Computed values

crystal	system	theory	remark	result
a shorted capacitor of polar (Pca21) Hf0.5Zr0.5O2 (111) between Ir(111) electrodes	6 cation planes thick, ordered alloy, fcc Ir strained to fit the film, abrupt single-domain model, polarization counted from cubic fluorite, polarized from bottom to top, with one O vacancy just under cation plane 6 from the bottom (by its place in the cubic fluorite), on a site that is fourfold in the bulk, one per 45 Å², neutral cell	r2SCAN+rVV10	not checked against measurements	formation energy of a vacancy with respect to O2 at 0 K, without correction 5.19 eV; electrons transferred from defect to bottom-electrode atoms (Bader) 0.14; number of electrons accepted from the defect by the atoms of the top electrode itself, from Bader charge analysis 0.54
w-AlN(0001) parallel-plate capacitor (IrAl(110) plates, shorted, V = 0)	8 cation planes thick, CsCl-type IrAl strained to fit the film, abrupt single-domain model, polarized from bottom to top, with one N vacancy in the outermost layer at the bottom interface, one per 83 Å², neutral cell	r2SCAN+rVV10	not checked against measurements; the electrode is strained by up to 5.8%; an electrode reconstructed	formation energy of a vacancy with respect to N2 at 0 K, without correction 2.39 eV; electrons transferred from defect to bottom-electrode atoms (Bader) 2.01; number of electrons accepted from the defect by the atoms of the top electrode itself, from Bader charge analysis -0.06
short-circuited NiSi2(001)/wz-AlN(0001)/NiSi2(001) heterostructure with each electrode terminated by its Ni plane	8 cation planes thick, fluorite-type NiSi2 strained to fit the film, abrupt single-domain model, polarized from bottom to top, with one N vacancy in the outermost layer at the bottom interface, one per 75 Å², neutral cell	PBEsol on r2SCAN+rVV10 geometries	not checked against measurements; an electrode reconstructed	formation energy of a vacancy with respect to N2 at 0 K, without correction 2.75 eV
w-Al0.67Sc0.33N(0001) capacitor (Pt(111) electrodes, shorted, V = 0)	8 cation planes thick, ordered alloy with zigzag chains of the rarer cation, fcc Pt strained to fit the film, abrupt single-domain model, polarized from bottom to top, with one N vacancy in the layer of cation plane 5 from the bottom, one per 55 Å², neutral cell	r2SCAN+rVV10	not checked against measurements	formation energy of a vacancy with respect to N2 at 0 K, without correction 4.02 eV; electrons transferred from defect to bottom-electrode atoms (Bader) 0.15; number of electrons accepted from the defect by the atoms of the top electrode itself, from Bader charge analysis 0.21